crystal, space group, system, functional, remark, result
the reaction CH3OH* → CH3O* + H* on Mo(321) precovered with 9.0 CO per nm², -, 1.11 nm² cell, harmonic transition-state theory on RPBE//rev-vdW-DF2, "the layer has a lower arrangement that the search missed; the layer rearranges into a higher form than its reference, and a lower one may exist; the search may have missed a lower arrangement of the layer; any barrier to entering the layer is left out", "common logarithm of the reaction probability per surface collision from the gas phase at 300 °C, layer blocking not included -7.8"
SiH3N(CH3)2 + BBr3 → SiH2BrN(CH3)2 + BHBr2 (gas-phase ligand exchange), -, -, r2SCAN-D4//ωB97X-D3(BJ), not checked against measurements, Δ_rH(298 K) -46.7 kJ mol⁻¹
gas-phase insertion reaction of SiF2 with CoCl2 giving Co(SiClF2)Cl, -, -, ωB97M-V//ωB97X-D3(BJ), this method missed its lab check on activation energies, "enthalpy of TS 2 of 2 at 298 K relative to the separated reactants, quartet surface -71.9 kJ mol⁻¹"
zinc blende gallium monoarsenide, -, "N interstitial migration, path: the lowest for long-range travel, charge -1", r2SCAN, this method missed its lab check, "migration barrier at a hydrostatic volumetric strain of -1.5% 1.626 eV; migration barrier at a hydrostatic volumetric strain of +1.5% 1.585 eV; diffusion barrier with -2% equibiaxial strain applied in the (001) plane (most favourable orientation) 1.831 eV; diffusion barrier with +2% equibiaxial strain applied in the (001) plane (most favourable orientation) 1.641 eV; migration energy at -1% strain under uniaxial stress along [110], most favorable orientation 1.639 eV; migration energy at +1% strain under uniaxial stress along [110], most favorable orientation 1.612 eV"
"rearranged configuration of clean monoclinic ZrO2(001) after Br-for-O substitution (5.6 O nm⁻², 2 Br per O)", -, "reaction O(surface) + Br2(g) → 2 Br(surface) + 1/2 O2(g), 1.07 nm² supercell", RPBE//r2SCAN+rVV10, "not checked against measurements; a rebuilt layer, which a real surface needn't reach", mean differential reaction energy over the range from zero to this coverage 0.98 eV
iridium, "Fm-3m, #225", "random distribution of Br on the Ir sublattice, concentration of 5.8 per 100 host sites", PBEsol, -, volumetric mass density 21.4 g/cc; (V − V_perfect)/V_perfect at equal number of lattice sites (uncertainty ≥ 0.5 pp) 2.0 %
amorphous In-Zn-O with In:Zn = 5:1, -, "In atom (bonded to 6 O; 3.87 Å from the defect) at an O vacancy with one H 4.1 Å away (charge +1; as H on metal; the missing O was bonded to 4 In; the metals nearest to the vacant site are In at 2.2 Å, In at 2.3 Å, In at 2.5 Å, In at 2.7 Å and Zn at 2.9 Å)", r2SCAN, "such values missed their lab check, which had only other elements; a learned potential made the glass; the sign means little, as η is near 1", C_Q(¹¹⁵In) -218 MHz; asymmetry parameter η of the electric field gradient tensor 0.99
interstitial C near the interface of nitrided SiO2 on 4H-SiC(11-20), -, "0.9 Å into the 4H-SiC from interface 2, bonded to 1 O at charge +2, bonded to 1 N + 3 Si at charge -2", HSE06, one site in one model; this method missed its lab check, "isotropic C-13 hyperfine coupling of the atom with the largest spin density, charge state -1 132.6 MHz"
α-cristobalite SiO2(101) at a hydroxyl coverage of 4.9 nm⁻² (one OH per silanol Si), -, "reaction O-GeH3* + NH3 → O-GeH2(NH2)* + H2 (co-reactant's ligand exchange; following O-H* + Ge2H6 → O-GeH3* + GeH4; the grafted Ge is bonded to one O of the surface; GeH3 = germyl), cell area 1.63 nm²", transition-state theory on RPBE//r2SCAN+rVV10, r2SCAN+rVV10 missed its lab check on barriers, log10 of the reaction rate per free site (s⁻¹) from the gas phase at 1 Torr and 100 °C -22.0; log10 of the reaction rate per free site (s⁻¹) from the gas phase at 1 Torr and 200 °C -17.3; log10 of the reaction rate per free site (s⁻¹) from the gas phase at 1 Torr and 300 °C -14.2; log10 of the reaction rate per free site (s⁻¹) from the gas phase at 1 Torr and 400 °C -12.0; log10(k/s⁻¹) from the adsorbed state at 100 °C -16.0; log10(k/s⁻¹) from the adsorbed state at 200 °C -10.5
Mo3Si, Pm-3n, "dissolved Ti, rich limits set by the pure elements or spontaneous vacancies, ignoring other compounds", RPBE on r2SCAN geometries, not checked against measurements, "activation energy for interstitial diffusion at equilibrium under Mo-rich conditions, referenced to the most stable site 8.03 eV; activation energy for interstitial diffusion at equilibrium under Si-rich conditions, referenced to the most stable site 8.44 eV"
Si–C bond cleavage by HF in the low-k organosilicate cluster model Si(OH)3-CH3 in aqueous solution, -, "no added explicit waters, c(etchant) = 1 mol dm⁻³, via an associative pathway", DLPNO-CCSD(T)/CBS//B3LYP-D4 plus ωB97M-V/SMD solvation, this method missed its lab check; the change with temperature is unreliable, base-10 logarithm of the per-bond Eyring rate in s⁻¹ at 80 °C and an etchant concentration of 1 mol L⁻¹ -12.9
β-gallium sesquioxide, "C2/m, #12", "K_{Ga}, charge +1, spin 3/2, on the Ga site with 4 O at a mean 1.84 Å, about C1 symmetry, nucleus: Ga with 6 O at 1.88 to 2.11 Å, 5.07 Å from the atom with the most spin", r2SCAN on HSE06 geometries, "a lower, rearranged state exists", ⁶⁹Ga quadrupole coupling constant -23.5 MHz; ∫(ρ↑ − ρ↓) dV over the atom's Voronoi cell -0.009 electrons
tungsten hemicarbide, "P-31m, #162", Fe_{W}, RPBE on r2SCAN geometries, not checked against measurements, "Fe impurity formation energy, referenced to bulk Fe and bulk W 0.46 eV"
Ta impurity at the Σ9 (114)[1-10] symmetric tilt grain boundary in face-centered cubic Rh, -, solute concentration at the boundary of 1 atom/1.23 nm², r2SCAN, only its sign was checked against measurements; the host has moments that may be an artifact; the fracture surfaces are metastable, "Rice-Wang embrittlement energy per solute atom, signed negative for embrittlers and positive for cohesion enhancers, solute at its lowest-energy site on either fracture surface -0.19 eV; change in work of separation per area, solute in the most favourable surface site on either side of the fracture -0.02 J m⁻²"
diamond cubic elemental silicon, -, "(S_{Si} + Se_{Si}) complex, charge +1, spin 1/2, about C3v symmetry, nucleus: Si with 4 Si at 2.35 to 2.36 Å, 3.86 Å from the atom with the most spin, mean of 3 alike", HSE06, probably depends on the cell's size; sensitive to the k-mesh; the isotropic part lacks core polarization, weakest principal silicon-29 hyperfine coupling -14.3 MHz; ²⁹Si hyperfine parameter A_2 (principal values ordered by magnitude) -14.4 MHz; ²⁹Si A-tensor eigenvalue of greatest magnitude -15.8 MHz
gaseous Si(NEtMe)(OMe)2, -, name: (ethylmethylamido)dimethoxosilicon, binary-encounter-Bethe (BEB) theory on G0W0 levels//ωB97X-D3(BJ), not checked against measurements, Maxwellian electron-impact ionization rate coefficient at T_e = 2 eV 7.4e-16 m³/s; Maxwellian electron-impact ionization rate coefficient at T_e = 3 eV 5.1e-15 m³/s; Maxwellian electron-impact ionization rate coefficient at T_e = 5 eV 3.1e-14 m³/s; Maxwellian electron-impact ionization rate coefficient at T_e = 10 eV 1.6e-13 m³/s